DFT results

We ran r²SCAN on HSE06 geometries on the complex formed by Na at the Mg position and N at the O position in magnesium oxide (space group Fm-3m) (charge -1, spin 1/2, about C4v symmetry, nucleus: Na with 5 O at 2.19 to 2.22 Å and 1 N at 2.21 Å, part of the defect, 2.21 Å from the atom with the most spin) (remark: the isotropic part lacks core polarization) and found that its isotropic ²³Na hyperfine coupling a is 26.3 MHz and its axial ²³Na hyperfine coupling b (A∥ = a + 2b) is 10.8 MHz.

We ran r²SCAN+rVV10 on O$_{3}$ adsorbed on fluorinated rutile GeO$_{2}$(110) with 5.6 terminal and 5.6 bridging F per nm² (molecular adsorption, coverage 0.93 nm⁻²) and found that its deformation energy of the surface is 0.00 eV, its deformation energy of the adsorbate is 0.00 eV, its interaction energy of the deformed adsorbate and surface is -0.28 eV, its nonlocal dispersion term of the adsorption energy is -0.14 eV, its zero-point energy change on adsorption is 0.03 eV and its highest harmonic wavenumber of the adsorbate is 1241 cm-1.

We ran PBEsol (partly with r²SCAN force constants) + T-matrix and Boltzmann transport on vanadium at the C position in 3C-silicon carbide (space group F-43m) (defect charge +1, 2S = 2, off-center V (vacancy-interstitial-like geometry), phonon-carrier scattering not included) (remark: the same calculation in r2SCAN missed its lab check on dopants that give free carriers; the defect's scattering is probably a little low; leaves out scattering by the defect's spin or reorientation; may not be converged in the phonon mesh; sensitive to a small gap between the defect's levels) and found that its lattice thermal conductivity at 300 K (1e17 defects/cm³) is 480 W/(m K), its lattice thermal conductivity at 300 K (1e18 defects/cm³) is 459 W/(m K), its lattice thermal conductivity at 300 K (1e19 defects/cm³) is 340 W/(m K) and its lattice thermal conductivity at 300 K (1e20 defects/cm³) is 145 W/(m K).

We ran RPBE on a regular Al-O bond near the interface of Al2O3 on As-terminated GaAs(001) (2.7 Å into the amorphous Al2O3 from interface 1, the upper As-terminated (001) face of GaAs against Al2O3, total charge 0, reaction: Al-O + H2 → Al-H + H-O) (remark: one path at one site in one model; the bonds that change differ from those named; not checked against measurements) and found that its forward barrier is 1.16 eV, its reverse barrier is 0.64 eV and its reaction energy (final less initial state) is 0.52 eV.

We ran DFT-r2SCAN on vacancy-mediated migration of Ir in Al$_{3}$Ni$_{2}$ (space group P-3m1) (occupying the Ni lattice site, associated with a missing Ni atom) (remark: not checked against measurements) and found that its solute-vacancy binding energy (positive if they attract) is 0.11 eV.

We ran optB88-vdW//rev-vdW-DF2 on the reaction Al(C2H5)3(g) + NiCp(NO)(g) → NiAl(s) + 5 C2H4(g) + CO(g) + 1/2 N2(g) (remark: this method missed its lab check, putting depositions too far uphill) and found that its electronic reaction energy is 0.34 eV, its reaction free energy with each gas at 1 bar (200 °C) is -3.12 eV, its reaction free energy with each gas at 1 bar (300 °C) is -3.78 eV and its reaction free energy with each gas at 1 bar (400 °C) is -4.42 eV.

We ran harmonic transition-state theory on optB88-vdW//rev-vdW-DF2 on Al(CH$_{3}$)$_{3}$F(ads) → Al(CH$_{3}$)$_{2}$F(ads) + CH$_{3}$(ads) on Al-terminated ZrAl3-type ZrAl$_{3}$(110) (remark: the same calculation in rev-vdW-DF2 missed its lab check on barriers; no saddle was found on the path) and found that its log10 of the forward rate constant in s⁻¹ (200 °C) is 10.4, its log10 of the forward rate constant in s⁻¹ (300 °C) is 10.9, its log10 of the forward rate constant in s⁻¹ (400 °C) is 11.3 and its log10 of the backward rate constant in s⁻¹ (300 °C, per site at unit coverages) is 7.5.

When the etch step *Ga + *NH2 + HF(g) + H2O(g) → *Ga-F + H2O(g) + NH3(g) (HF turning NH2 into NH3, with H2O as the proton's relay) on GaN(0001) surface with 3/4 ML NH$_{2}$ and 1/4 ML NH$_{3}$ atop the surface Ga atoms (A = 1.05 nm² per surface cell) is calculated with r²SCAN+rVV10 (remark: the polar slab has an unscreened field), the zero-point correction to the activation barrier (from an intermediate) is 0.00 eV, the zero-point correction to the transition-state energy (relative to the separated reactants) is 0.23 eV, the zero-point correction to the co-adsorption energy of both molecules before reaction is 0.18 eV and the zero-point correction to the reaction energy (from the separated reactants to the separated products) is 0.00 eV.

When an O atom (bonded to 2 In and 2 Zn; 2.88 Å from the defect) at an O vacancy holding one H (charge -1; as H on metal; the missing O was bonded to 1 Ga and 2 Zn; nearest metals Ga at 1.6 Å, Zn at 1.7 Å, Zn at 2.3 Å, Zn at 3.1 Å and Zn at 3.2 Å) in In-Ga-Zn oxide (amorphous, 1:1:4 metal atomic ratio) is calculated with DFT-r2SCAN (remark: not checked against measurements; a learned potential made the glass; metals trap two of the electrons, and in HSE06 such forms are almost never as stable as charge +1; without the cell's charged background, about 0.2 eV higher per unit of positive charge; with the core hole its sign may differ), the initial-state O 1s binding-energy shift (relative to its element's mean in the defect-free film) is 0.06 eV and the initial-state O 1s binding-energy shift (relative to the same atom without the defect) is 0.01 eV.

We ran RPBE//rev-vdW-DF2 on Si$_{2}$H$_{6}$* + Cl* → SiH$_{3}$SiH$_{2}$* + HCl* on Ru(0001) (5.9 Cl/nm² precoverage) (lateral cell area: 1.02 nm²) (remark: not checked against measurements; an adsorbate has partly split; it may split as it lands) and found that its reaction energy (each species adsorbed separately) is 0.32 eV.

We ran PBEsol on HSE06 geometries on Pb at the Zr position in baddeleyite (zirconium dioxide) (charge -1, spin 1/2, about C1 symmetry, nucleus: Zr with 7 O at 2.00 to 2.28 Å, 3.95 Å from the atom with the most spin) (remark: this charge is never the stable one) and found that its quadrupole coupling eQVzz/h of ⁹¹Zr is -27.4 MHz and its net spin on the atom (in its Voronoi cell) is 0.011 electrons.

We ran r²SCAN+rVV10 on a gain peak (mostly the symmetric C-H stretch of CH3 bonded to C) in the infrared difference spectrum (after less before, reacting groups only, field normal to the surface, 20 cm-1 line width) of the step O-SiMe3* + AlMe2(OiPr) → O-AlMe(OiPr)* + SiMe4 (earlier: SiMe3(NMe2) binds at O-H and loses NMe2 as HNMe2) on hydroxylated α-cristobalite SiO$_{2}$(101) (single silanols, 4.9 OH/nm²) (A$_{cell}$ = 1.6 nm²) (remark: such values missed their lab check in r2SCAN+rVV10; the product may have lower forms) and found that its harmonic wavenumber is 3012 cm-1.